First-principles data

* InGaAlSb3 (P3m1): PET-MAD-S 1.6 (machine-learned potential) elastic stiffness coefficient c44 21.12 GPa, Poisson's ratio (Hill) 0.280, Vickers hardness predicted by an empirical model 3.623 GPa, longitudinal wave velocity of the polycrystalline aggregate 3.913 km s⁻¹, polycrystalline transverse sound velocity 2.163 km s⁻¹, Debye temperature from elastic constants 228.1 K
* WMoSi4 (C2/m): DFT-PBEsol lattice parameter a 8.444 Å, length of lattice vector b 3.195 Å, lattice parameter c 6.390 Å, volumetric mass density 8.160 g/cm3, nearest-neighbor distance averaged over all atoms 2.590 Å, conventional unit-cell parameter β 112.2 deg
* GaAlO3 (R-3): SevenNet-0+D3(BJ) (machine-learned potential) energy per atom referenced to the R32 atomic arrangement -5.608 meV per atom
* GeBi2S2Te2, sheet, biaxially strained in plane by +1.5%: DFT-PBEsol (remark: doubtful) E_vac − EF 5.4 eV